crystal & space group & system & expt. & theory & result \\
\hline
monoclinic Ti2GeSi3 (001) & P2/c, no. 13 & slab thickness = 6.4 Å & - & SevenNet-l3i5 (machine-learned potential) & surface energy per unit area 1.6 J m-2 \\
trigonal MgCdS2 (11-20) & P3m1, no. 156 & slab thickness = 6.1 Å & - & r2SCAN+rVV10 & ionization potential 6.4 eV \\
rhombohedral GdEuO2 & R3m, no. 160 & - & - & GGA-PBE & cell volume per atom 20 Å3/atom \\
C40 TaSi2 & P6_222, no. 180 & - & formation enthalpy = -27.9 kcal/mol (298 K) & GGA-PBEsol & formation energy per atom -0.6 eV per atom \\